Calculated properties

formula & symmetry & system & theory & remark & result \\
\hline
NaCdF3 & Pm-3m & - & PBEsol+D3(BJ) & without LO-TO splitting & highest zone-center phonon frequency 476 cm-1 \\
VMnCo4Ga2 & R-3m, #166 & +1.5% biaxial strain in the (0001) plane & DFT-r2SCAN & - & volume 12.0 Å³/atom \\
AgCo2AlTe4 & I-42m, #121 & - & MACE-MPA-0 (machine-learned potential) & not the ground state; doubtful: the cell is unstable against strain in DFT & shear modulus (Hill average) 18.13 GPa; Young's modulus (Hill average) 47.88 GPa; elastic constant C11 61.32 GPa; elastic constant C12 34.96 GPa; elastic constant C13 36.94 GPa; elastic constant C33 60.17 GPa \\
CaCo2P2 & I4/mmm, #139 & - & DFT-HSE06 & - & net magnetic moment 0.33 μB/atom \\
TaMnPtRh & I-4m2, #119 & - & DFT-r2SCAN & - & volume 15.1 Å³/atom \\
HfV3Al2C2 & P3m1, #156 & on the lattice of HfV3In2C2 & DFT-PBEsol & - & density of states within about 0.2 eV of the Fermi level 0.606 states/eV per atom \\
In3Ga4Sb4As3 & R3m, #160 & +3.6% biaxial strain in the (0001) plane & DFT-HSE06 & - & computed band gap 0.00 eV \\
Ir7Ni3 & C2/m, #12 & +0.75% biaxial strain in the (001) plane & BEEF-vdW & doubtful & net magnetic moment 0.24 μB/atom \\
Sn3GeSi10 & R3m, #160 & - & DFT-r2SCAN & - & lattice constant a 4.027 Å; lattice constant c 69.28 Å; density 3.633 g/cm³; mean distance to the nearest neighbour 2.400 Å \\
HfCuPb & Pnma & +1% biaxial strain in the (100) plane & DFT-r2SCAN & - & density of states within about 0.4 eV of the Fermi level 0.493 states/eV per atom; energy relative to the unstrained cell 1.633 meV/atom; mean in-plane stress, positive in tension 1.427 GPa \\
TaAu5 & P-62m & - & DFT-HSE06 & - & density of states within about 0.2 eV of the Fermi level 0.275 states/eV per atom \\
In4N3P & Cm, #8 & - & DFT-r2SCAN & - & shortest distance from P to its first shell of neighbours 2.441 Å; longest distance from P to its first shell of neighbours 2.473 Å \\
RbLi3Al4H4 & Pm & - & PET-OMAD-S (machine-learned potential) & - & lowest optical phonon at the zone centre (negative if imaginary) -156.8 cm⁻¹ \\
InSb4Te7 & P-3m1, #164 & - & HSEsol & - & computed band gap 0.00 eV \\
LaIrH6 & R-3m, #166 & - & DFT-PBEsol & - & elastic Debye temperature 397.2 K \\
Ca2MgRhO6 & R-3, #148 & -3.6% biaxial strain in the (0001) plane & DFT-HSE06 & not the ground state & computed band gap 0.88 eV \\
PbMoF6 & I4/m & - & DFT-r2SCAN & - & largest spin moment on one atom 1.264 μB \\
Ti2ZrRuN4 & P-6m2, #187 & - & DFT-r2SCAN & - & density of states within about 0.2 eV of the Fermi level 0.724 states/eV per atom \\
Na4Ba2SrCaBi4 & C2/m, #12 & - & DFT-HSE06 & - & computed smallest direct gap 0.508 eV; hole mass (harmonic mean over directions) 0.105 m_e \\
Ta8Ge & I4/mmm, #139 & - & DFT-r2SCAN & - & density 15.84 g/cm³; mean distance to the nearest neighbour 2.823 Å; lattice constant a 9.636 Å; lattice constant c 3.434 Å; mean distance from the Ge site to its 14 nearest neighbours 3.009 Å \\
Cs2YInI6 & P4/mmm, #123 & - & DFT-HSE06 & doubtful: it includes the strain energy of another functional's geometry & formation energy -1.44 eV/atom \\
Ti5Ge3Se & P6_3/mcm, #193 & - & MACE-MPA-0 (machine-learned potential) & - & bulk modulus 155 GPa \\
AuAgNi6In4 & P3m1, #156 & - & DFT-r2SCAN & - & density of states within about 0.4 eV of the Fermi level 0.558 states/eV per atom \\
SiGe5N8 & Pm, #6 & +1.8% shear strain between [001] and [010] & DFT-HSE06 & - & mean electron effective mass 0.30 m_e \\
SnGeSSe3 & P3m1, #156 & +0.8% biaxial strain in the (0001) plane & HSE06+D3 & - & computed smallest direct gap 1.110 eV; energy relative to the unstrained cell 1.341 meV/atom; mean in-plane stress, positive in tension 1.131 GPa \\
TiIrCuIn & F-43m & - & DFT-r2SCAN & - & elastic constant C44 69.61 GPa; Poisson's ratio (Hill average) 0.404 \\
Sc2CF2 & R-3m, #166 & +1.5% shear strain between [11-20] and [0001] & DFT (LDA) & doubtful & mean electron effective mass 0.62 m_e \\
Sc2SiSe & R-3m, #166 & - & revTPSS & - & density of states within about 0.2 eV of the Fermi level 0.244 states/eV per atom; mean Fermi velocity 4.997 10⁵ m/s \\
SiTe2 (silicon ditelluride) & P2_1/c, #14 & - & rev-vdW-DF2 & - & formation energy 0.00 eV/atom \\
Nb6Sn2As & P-62m & - & HSEsol & - & computed band gap 0.00 eV \\
Ti (titanium) & Pm-3n, #223 & - & r2SCAN+SOC & - & density of states within about 0.2 eV of the Fermi level 1.449 states/eV per atom; largest spin moment on one atom 0.749 μB; largest orbital moment on one atom, in size 0.009 μB \\
IrBiS & P2_13, #198 & -3.6% uniaxial strain along [001], other dimensions held & DFT-r2SCAN & - & mean electron effective mass 0.42 m_e \\